DFT results

r²SCAN+U predicts that Ni16Mg7PbO32 (No. 5) has a shear modulus of 58 GPa and an E of 156 GPa.

DFT-r2SCAN gives Ba2CdAs2 (Ibam) an enthalpy of formation of -1.12 eV atom⁻¹.

r²SCAN+rVV10 predicts that TaInO3 (No. 148) has an enthalpy of formation of -2.45 eV atom⁻¹.

DFT-HSE06 predicts that ZnCd7Cu16Si8S32 (No. 8) has a density ρ of 4.18 g/cm³ and a decomposition energy ΔEd (compound minus competing phases) of 2 meV atom⁻¹.

the RPA on formation and cohesion (on r²SCAN's orbitals) predicts that Zr3ScO (No. 221) has an E_coh (RPA) of 5.98 eV atom⁻¹.

DFT-r2SCAN gives copper disulfide (No. 58) an enthalpy of formation of -0.19 eV atom⁻¹.

r²SCAN, against HSE06's band edges gives a Ge substitutional on S in β-indium sulfide a donor ionization energy ΔED from the conduction band edge of 0.21 eV.

DFT-r2SCAN predicts that Zn3La4O9 (No. 14) has a volume per atom of 15.8 Å3/atom.

DFT-r2SCAN predicts that the (312) face of AlFe6Ge (No. 123) has a work function of 4.25 eV.

DFT (LDA) predicts that Nb3B2 (No. 127) has a shear modulus of 183 GPa and an E of 446 GPa.

DFT-HSE06 predicts that AlSnO4B (No. 62) has an enthalpy of formation of -2.41 eV atom⁻¹.

DFT-r2SCAN predicts that the (0001) face of HfSc2N2 (No. 166) has a work function of 3.83 eV.

DFT-r2SCAN predicts that the (130) face of Cd5HgO6 (No. 12) has a specific surface energy of 0.93 J m⁻².

r²SCAN+rVV10 predicts that the (11-23) surface of Pb3Te4 (R-3m) has a work function of 4.69 eV.

r²SCAN+rVV10 predicts that PtLi2Sb (No. 216) has a magnetic moment of 0.00 Bohr magnetons per atom.

DFT-r2SCAN gives CrTa11N12 (R32) (no spin) an enthalpy of formation of -1.24 eV atom⁻¹.

r²SCAN+U (on a learned potential's structures, which DFT didn't relax again where its forces were small, with any size correction from that potential's own relaxations) gives CrFeTeO6 (No. 102) (ion: Li, by: interstitial, directions: 1) an interstitial Li migration barrier along the lowest-energy path of 0.663 eV.

r²SCAN+rVV10 gives AuSnSb (P213) (no spin) a shear modulus of 28 GPa and an E of 75.6 GPa.

DFT-r2SCAN predicts that Ir5Nb3 (No. 65) has a volume per atom of 15.4 Å3/atom.

DFT-r2SCAN predicts that the (110) face of aluminum tantalate (No. 13) has a specific surface energy of 1.42 J m⁻².

DFT-r2SCAN gives Al5Ca3Ba2Si5 (No. 187) a volume per atom of 24.3 Å3/atom.

r²SCAN+rVV10 gives interstitial Al in SnPb3Te4 (No. 123) an effective volume of one added aluminum atom of 32.1 Å3 and a difference in total cell magnetic moment (with minus without one interstitial Al atom) of 0.00 μ_B.

DFT-r2SCAN predicts that RhTcHf2 (No. 225) has a shear modulus of 97 GPa and an E of 249 GPa.

DFT-HSE06 predicts that Ag4Ir3BS8O32 (C2/m) has an enthalpy of formation of -1.05 eV atom⁻¹.

the study of adsorption in HSE06 (starting from r²SCAN's structures) predicts that the (101) face of Rh3Mg (No. 44) (remark: on one of two sides that nearly tie) has an adsorption energy E_ads of H at the HSE06 level of -0.793 eV.

DFT-r2SCAN gives Al4FeMn (No. 123) a largest atomic magnetic moment of 2.89 μ_B, a μ_0M_s of 0.00 T, an absolute spin polarisation at the Fermi level of 0.00 % and a ferromagnetic stabilization energy relative to the lowest competing magnetic order of -14 meV per magnetic atom.

DFT-HSE06 gives Al40InSc23O96 (No. 21) a computed band-gap energy of 5.84 eV.

DFT-r2SCAN predicts that the (100) surface of RhTe2 (Pa-3) has a work function of 4.57 eV.

r²SCAN+U gives a neutral Ti vacancy in MgCdZnMnTi4O12 (P1) a change in net magnetic moment per vacancy of 0.00 μ_B.

DFT-r2SCAN predicts that Cu2AgPSe4 (No. 121) has a volume per atom of 21.8 Å3/atom.

r²SCANh predicts that Be16Si15CAs32 (No. 82) has a computed Eg (with SOC) of 1.57 eV, a density ρ of 4.17 g/cm³ and a decomposition energy ΔEd (compound minus competing phases) of 46 meV atom⁻¹.

DFT-r2SCAN gives the (10-10) face of Al3Hf5C (No. 193) a specific surface energy of 1.86 J m⁻².